Calculated properties

formula; symmetry; case; theory; remark; result
non-crystalline In–Ga–Zn oxide with [In]:[Ga]:[Zn] = 4:1:1; -; In atom (bonded to 5 O at 2.10 to 2.22 Å), defect-free, quenched sample 6; HSE06 on r²SCAN geometries; "such values missed their lab check, which had only other elements; a learned potential made the glass"; QCC C_Q for In-115 322 MHz
van der Waals bilayer of WSSe in AbA BcB registry with the S sides of its two S-W-Se layers facing each other; -; at +4% biaxial strain, sites lettered from the bottom, anions in capitals; HSE06 on r²SCAN+rVV10 geometries; not checked against measurements; "energy of the valence band top at the Gamma point measured from the vacuum level above -4.817 eV; VBM weight on layer 1 from the bottom 46 %; VBM weight on layer 2 from the bottom 54 %; CBM energy at the K point referenced to the top-surface vacuum level -4.058 eV; proportion of the conduction-band-edge state localised in layer 1 from the bottom 100 %; proportion of the conduction-band-edge state localised in layer 2 from the bottom 0.00 %"
alpha-quartz SiO2; P3221; Zr on Si's site next to interstitial H, net spin 1 μB at charge 0 and 0 μB at charge -1, in a metastable form at charge -1; HISS; "one charge is never the lowest (negative U); such values missed their lab check"; "E_abs for electron photoemission to the conduction band from q = -1 (vertical) 5.87 eV; vertical emission energy for radiative capture of a hole by the defect in charge state -1 3.10 eV"
gas-phase oxidative addition IrCp + CH4 → IrH(CH3)Cp; -; -; PW6B95-D3(BJ)//ωB97X-D3(BJ); "the same calculation in ωB97M-V missed its lab check on transition metals' reaction enthalpies; strong spin-orbit coupling is left out"; reaction enthalpy ΔH_r (298 K) -203.8 kJ/mol
ZrN; Fm-3m; under a constant hydrostatic pressure of 8 GPa, in shear on (110) along [1-10], other stresses relaxed, stress and strain counted from the hydrostatic state; DFT (r2SCAN); -; lowest phonon frequency at 10.5% shear strain (small-supercell wavevectors, translational modes excluded, negative if imaginary) 2.69 THz
antipolar orthorhombic (Pbca) ZrO2 with Ce on 12.5% of the cation sites; -; clamped to the polar phase's (001) plane at -2% biaxial strain, in its own lowest orientation, one quasi-random Zr28Ce4O64 cell; r²SCAN+rVV10; not checked against measurements; energy relative to the polar orthorhombic Pca2_1 film -33.2 meV per formula unit
LaCl3(10-10); -; reaction La* + 3 Cl* + CF3COOH(g) → La vacancy + LaCl2(CF3COO)(g) + HCl(g) at a top La atom (originally bonded to 8 Cl), 1.96 nm² cell; HSE06-D3(BJ)//r²SCAN+rVV10; r2SCAN+rVV10 missed its lab check on which materials etch; total reaction energy per atom removed 4.88 eV
reaction of aqueous OH⁻ and N(CH3)4⁺ with Si(SiH3)2(OH)-H that breaks its Si-H bond (a cluster representing silicon); -; 3 further explicit waters, etchant at 1 mol/L, its parts already together, associative path; ωB97M-V/SMD//B3LYP-D4; "this method missed its lab check; rough, as its top isn't a saddle"; "maximum Gibbs energy rise from the reactants or any minimum to a later transition state at 25 °C 59.6 kJ/mol; log10 of the Eyring rate constant per bond (s⁻¹) at 25 °C and 1 M preassociated etchant 2.4"
GaN; P63mc; Cd_Ga at a c-type screw threading dislocation, Burgers vector [0001], line along [0001], lowest core structure found, one defect per 10.4 Å of line; HSE06 on r²SCAN geometries; not checked against measurements; "most stable charge state at the dislocation core with the Fermi level at mid-gap 0.00 e; equilibrium charge state q in the bulk for E_F = E_VBM + E_g/2 -1 e; (+1/0) transition level above the bulk valence band maximum for the defect at the dislocation core 1.59 eV; (0/-1) transition level above the bulk valence band maximum for the defect at the dislocation core 1.67 eV; charge transition level ε(0/-1) in the bulk, relative to the VBM 0.40 eV"
amorphous In-Ga-Zn oxide (In:Ga:Zn = 3:2:1); -; "Zn atom (bonded to 4 O; 3.60 Å from the defect) at an O vacancy (charge 0; the missing O was bonded to 1 In, 1 Ga and 1 Zn; nearest metals Zn at 1.5 Å, Ga at 1.7 Å, In at 2.5 Å, In at 3.1 Å and Ga at 3.4 Å)"; HSE06 on r²SCAN geometries; "such values missed their lab check; a learned potential made the glass"; ⁶⁷Zn NMR quadrupolar coupling parameter C_Q 24.5 MHz
amorphous In-Ga-Zn oxide (In:Ga:Zn = 1:3:6); -; "H atom (neighbours Zn at 1.57 Å (which has 3 O), Zn at 1.84 Å (4 O); nearest O at 2.30 and 2.60 Å) at interstitial H (charge -1; as H on metal; nearest metals Zn at 1.6 Å, Zn at 1.8 Å, Zn at 2.6 Å, Ga at 2.9 Å and Ga at 3.4 Å)"; DFT (r2SCAN); "such values missed their lab check, which had only other elements; a learned potential made the glass; usually not the lowest form at this charge; includes a lasting rearrangement of the glass"; "²H C_Q 0.057 MHz; asymmetry η_Q of the quadrupole coupling tensor 0.58"
Pd diffusion along the fcc Cu Σ3[1-10](111) STGB; -; -; RPBE; the same calculation in r2SCAN missed its lab check; "migration barrier of the Pd_Cu–V_Cu complex in the [1-10] direction 0.78 eV; migration barrier of the Pd_Cu–V_Cu complex in the [11-2] direction 0.78 eV"
(0001) face of bare rhenium; -; ordered monolayer of the carboxylic acid C13H26O2 (R-COOH → RCOO* + ½ H2, R = dodecyl), 5.08 molecules per nm², 1 per cell; optB88-vdW on rev-vdW-DF2 geometries; "not checked against measurements; noisy by about 0.05 eV"; work function of the surface without the monolayer 5.25 eV
indiffusion of atomic nitrogen at the nickel/silicon-terminated NiSi(010) surface; -; axes b < a < c, the most weakly bound atom of an adsorbed layer of 10.4 N atoms/nm² (6 per cell), with the others left on the surface, from its most stable site on the surface to that up to 2.15 Å deep; r²SCAN+rVV10 + harmonic transition-state theory on rescaled rev-vdW-DF2 geometries and vibrations; "not checked against measurements; a lower route may have been missed; the saddle leads to a state with a displaced host atom"; "log₁₀(k/s⁻¹) at 200 °C -5.2; log₁₀(k/s⁻¹) at 300 °C -2.0; log₁₀(k/s⁻¹) at 400 °C 0.2"
amorphous Ga-Zn mixed oxide with a molar Ga-to-Zn ratio of 5:1; -; O atom (neighbours Ga at 1.81 Å (which has 4 O), Ga at 1.83 Å (4 O), Zn at 2.27 Å (5 O)), defect-free, quenched sample 7, 1 eV broadening, energy scale calibrated to ZnO's measured peak; LAK with a full core hole on r²SCAN geometries; "such values missed their lab check; a learned potential made the glass"; "E_onset (O K-edge, σ = 0.25 Mb) 532.09 eV; intensity-weighted mean energy of the O K-edge absorption (528–548 eV) 538.26 eV; O K-edge XAS peak position (1st of 2 peaks) 534.9 eV; hν at the 2nd of 2 O K-edge absorption maxima 536.7 eV"
zircon-type HfSiO4; -; defect pair of a B-for-Si substitution and a N-for-O substitution, charge -1, spin 1/2, about Cs symmetry, nucleus: B with 3 O at 1.50 to 1.51 Å and 1 N at 1.55 Å, part of the defect, 1.55 Å from the atom with the most spin; r²SCAN on HSE06 geometries; -; "¹¹B quadrupolar coupling constant C_Q -0.64 MHz; net unpaired spin inside the atomic Voronoi polyhedron -0.004 electrons"
Si(100)-(2×1)-H phase with all dimers doubly occupied as H–Si–Si–H; -; "band of the skeletal bend at C bonded to three C and Hf (mixed with the motion of the slab's own bonds; the lower in wavenumber of 2 such; 2 modes per cell) at the reacting site after the step Si-H* + Hf(MeCp)2Me(OMe) → Si-Hf(MeCp)2(OMe)* + CH4, 1.2 nm² cell"; r²SCAN+rVV10; "not checked against measurements; the product may have lower forms; less sure, as it couples to atoms that were held"; integrated IR absorption intensity per cell, polarised along the surface normal 0.3 km/mol
MoP; P-6m2; vacancy-mediated K diffusion, on Mo's site, paired with a vacancy of Mo; DFT (r2SCAN); "this method missed its lab check; a structure wasn't relaxed in its final electronic state; an upper bound"; E_a for diffusion at constant c_v 3.55 eV
H2* → 2 H* on Al-terminated Al3Ta(110) with 6.5 I atoms per nm² preadsorbed; -; 1.4 nm² cell; harmonic transition-state theory on optB88-vdW//rev-vdW-DF2; "the same calculation in rev-vdW-DF2 missed its lab check on clean surfaces' barriers; the surface itself rearranges; the layer rearranges into a lower form than its reference; the layer has a lower arrangement that the search missed; the layer rearranges into a higher form than its reference, and a lower one may exist; the saddle is mainly another motion than the bond's breaking"; log10(k_rev/s⁻¹) at 300 °C, per site at unit coverages 4.4
hydroxylated beta-Ga2O3 (010) surface with 5.8 terminal and 5.8 bridging OH groups per square nanometre; -; "reaction O-GaEt2* + O3 → O-GaEt(OOOEt)* (oxidant's insertion; following O-H* + GaEt3 → O-GaEt2* + C2H6; the grafted Ga is bonded to one O and one OH of the surface), 1.37 nm² cell"; rev-vdW-DF2//r²SCAN+rVV10; "not checked against measurements; an electron probably moves on adsorption; its electronic state is in doubt; the surface has already gained unpaired spins"; adsorption energy before reaction (negative if bound) -0.93 eV
hydroxylated anatase TiO2(001) at a terminal OH coverage of 4.7 nm⁻²; -; "surface Ti atom (bonded to 6 O; 1.6 Å below the adsorbate-free surface's top heavy atom) beside intact adsorbed HfCl4, coverage 0.78 per nm²"; HSE06 ΔSCF on r²SCAN+rVV10 geometries; "its lab check passed, but had no case like this; the real surface's full reconstruction is left out; less sure, as electrons probably drifted into a level that the hole pulls down; less sure for a transition metal in a compound"; Ti 2p3/2 relative binding energy (substrate line set to zero) 0.23 eV
Ti2AlN; P63/mmc; MAX-phase structure, in shear on (0001) along [2-1-10], other stresses relaxed; DFT (r2SCAN); -; "shear-induced dilatation at 15.4% shear strain 1.6 %; shear-induced dilatation at 17.5% shear strain 2.0 %; shear-induced dilatation at 21% shear strain 2.5 %"
(Al_Mg)_2(Li_Mg)_2 in rock-salt MgO, 16-f.u. cell; -; lowest arrangement found, stress-free, space group P4/mmm, pseudocubic axes a ≤ b ≤ c; PBEsol on r²SCAN+rVV10 geometries; this method missed its lab check; "clamped-ion permittivity ε_∞,a 3.15; ε_∞ along b 3.15; high-frequency relative permittivity parallel to the c axis 3.15"
O at a subsurface interstitial site of Al-terminated RuAl(100); -; the most weakly bound atom of an adsorbed layer of 9.8 O atoms/nm² (7 per cell), with the others left on the surface, most stable site 2.15 to 4.3 Å deep; rev-vdW-DF2; "this method missed its lab check on pure metals; the layer reconstructs the surface, and other reconstructions may be lower"; energy relative to adsorbed O 2.62 eV